Simulation summary

crystal & case & method & remark & result \\
\hline
B diffusion along the Σ19 (116)[1-10] symmetric tilt grain boundary in bcc Mo & - & DFT (PBEsol) & the same calculation in r2SCAN missed its lab check & activation energy including any defect formation (along [1-10]) 1.39 eV \\
Cl diffusion along the coherent interface of Rh(111) with Ru(0001) & matched at 1:1 surface cells, rotated by 0°, Ru strained by -0.6% and -0.6% & r2SCAN meta-GGA & this method missed its lab check; an idealized interface & activation energy including any defect formation (along [-101]) 2.65 eV; activation energy including any defect formation (along [1-21]) 2.65 eV; activation energy in the easiest direction minus the bulk's -0.08 eV; activation energy in the easiest direction minus the bulk's, plus the segregation energy -0.20 eV \\
carbon interfacial diffusion at the coincidence-lattice interface of Rh(111) against Ta-terminated WC-type TaN(0001) & matched at 16:13 surface cells, rotated by 13.9°, TaN strained by 1.5% and 1.5% & DFT (PBEsol) & the same calculation in r2SCAN missed its lab check; an idealized interface; metastable, as the host can rebuild around the defect & activation energy including any defect formation (along [-101]) 2.21 eV; activation energy including any defect formation (along [1-21]) 2.21 eV; activation energy in the easiest direction minus the bulk's 0.39 eV; activation energy in the easiest direction minus the bulk's, plus the segregation energy -0.32 eV \\
Sn diffusion along the Rh(111)/O-terminated α-quartz SiO2(0001) coincidence interface & matched at 13:4 surface cells, rotated by 13.9°, SiO2 strained by -1.5% and -1.5% & r2SCAN meta-GGA & this method missed its lab check; an idealized interface & activation energy including any defect formation (along [-101]) 2.55 eV; activation energy including any defect formation (along [1-21]) 2.55 eV \\
aluminum interfacial diffusion at the coincidence-lattice interface of Cu(111) against Mo(110) & matched at 10:8 surface cells, rotated by 5.3°, Mo strained by 0.3% and -1.7% & r2SCAN meta-GGA & this method missed its lab check; an idealized interface & activation energy including any defect formation (along [-101]) 1.83 eV; activation energy including any defect formation (along [1-21]) 1.78 eV; activation energy in the easiest direction minus the bulk's -0.10 eV; activation energy in the easiest direction minus the bulk's, plus the segregation energy -0.33 eV \\
O diffusion along the Σ9 (114)[1-10] symmetric tilt grain boundary in bcc Nb & - & DFT (PBEsol) & the same calculation in r2SCAN missed its lab check & activation energy including any defect formation (along [1-10]) 1.03 eV; activation energy including any defect formation (along [22-1]) 1.13 eV; activation energy in the easiest direction minus the bulk's -0.05 eV; activation energy in the easiest direction minus the bulk's, plus the segregation energy -0.04 eV \\
H diffusion along the Cu Σ5(001) twist GB (fcc) & - & RPBE & the same calculation in r2SCAN missed its lab check & activation energy including any defect formation (along [310]) 0.22 eV; activation energy including any defect formation (along [-130]) 0.22 eV; activation energy in the easiest direction minus the bulk's -0.09 eV; activation energy in the easiest direction minus the bulk's, plus the segregation energy -0.24 eV \\
Sc diffusion in bulk hcp Ru & - & DFT (PBEsol) & the same calculation in r2SCAN missed its lab check & activation energy including any defect formation 5.08 eV \\
N diffusion along the Ir(111)/O-terminated α-quartz SiO2(0001) coincidence interface & matched at 13:4 surface cells, rotated by 13.9°, SiO2 strained by -0.4% and -0.4% & DFT (PBEsol) & the same calculation in r2SCAN missed its lab check; an idealized interface; some host atoms leave their sites in the lowest form & activation energy including any defect formation (along [-101]) 1.81 eV; activation energy including any defect formation (along [1-21]) 1.81 eV; activation energy in the easiest direction minus the bulk's -0.30 eV; activation energy in the easiest direction minus the bulk's, plus the segregation energy -2.42 eV \\
interphase-boundary diffusion of W along coincidence-matched Ru(0001)/Ti-terminated TiN(111) & matched at 16:13 surface cells, rotated by 13.9°, TiN strained by 0.3% and 0.3% & DFT (PBEsol) & the same calculation in r2SCAN missed its lab check; an idealized interface & activation energy including any defect formation (along [2-1-10]) 4.61 eV; activation energy including any defect formation (along [01-10]) 4.61 eV; activation energy in the easiest direction minus the bulk's -0.95 eV; activation energy in the easiest direction minus the bulk's, plus the segregation energy -1.06 eV \\
H diffusion along the Σ5 (001) twist grain boundary in fcc Ir & - & DFT (PBEsol) & the same calculation in r2SCAN missed its lab check & activation energy including any defect formation (along [310]) 0.42 eV; activation energy including any defect formation (along [-130]) 0.41 eV; activation energy in the easiest direction minus the bulk's -0.02 eV; activation energy in the easiest direction minus the bulk's, plus the segregation energy -0.65 eV \\
Mo diffusion along the coincidence interface of Ru(0001) with O-terminated α-quartz SiO2(0001) & matched at 13:4 surface cells, rotated by 13.9°, SiO2 strained by -0.9% and -0.9% & DFT (PBEsol) & the same calculation in r2SCAN missed its lab check; an idealized interface; a lower path may exist & activation energy including any defect formation (along [2-1-10]) 3.54 eV; activation energy including any defect formation (along [01-10]) 3.54 eV \\
Ag diffusion in the Rh bulk & - & RPBE & the same calculation in r2SCAN missed its lab check & activation energy including any defect formation 3.20 eV \\
hydrogen diffusion along the (11-21)[1-100] symmetric tilt grain boundary in hexagonal close-packed titanium & - & DFT (PBEsol) & the same calculation in r2SCAN missed its lab check & activation energy including any defect formation (along [1-100]) 0.30 eV; activation energy including any defect formation (along [11-2-6]) 0.32 eV; activation energy in the easiest direction minus the bulk's -0.23 eV; activation energy in the easiest direction minus the bulk's, plus the segregation energy -0.02 eV \\